Simulation summary

Task: estimate the PBEsol on rescaled r2SCAN geometries (VASP) result for Al on C's site at the stacking fault (4,1) on (0001) in SiC (space group P63mc) (4H polytype, Zhdanov numbers counted towards the Si face, charge -1, relative to its cubic site in the bulk on the polar fault's lower-energy side) (remark: not checked against measurements; uncertain by about 0.005 eV from the potential step across the fault).
Answer: site energy (0.3 Å from the fault's middle towards the anion face, in cubic stacking) -0.052 eV and site energy (2.2 Å from the fault's middle towards the cation face, in cubic stacking) -0.145 eV

Task: estimate the PBEsol on rescaled r2SCAN geometries (VASP) result for C_Ga at the ISF on the (111) plane in GaAs (space group No. 216) (charge q = +1, vs. the same site in the bulk on the polar fault's lower-energy side) (remark: not checked against measurements; uncertain by about 0.005 eV from the potential step across the fault).
Answer: site energy (0.4 Å from the fault's middle towards the cation face, in hexagonal stacking) -0.002 eV, site energy (2.9 Å from the fault's middle towards the anion face, in hexagonal stacking) 0.050 eV and site energy (3.7 Å from the fault's middle towards the cation face, in cubic stacking) -0.028 eV

Task: estimate the PBEsol on rescaled r2SCAN geometries (VASP) result for Ga_Ge at the ISF on the (111) plane in Ge (space group No. 227) (charge state -1, relative to its bulk site) (remark: not checked against measurements).
Answer: site energy (0.4 Å from the fault's middle, in hexagonal stacking) 0.026 eV and site energy (2.9 Å from the fault's middle, in hexagonal stacking) 0.010 eV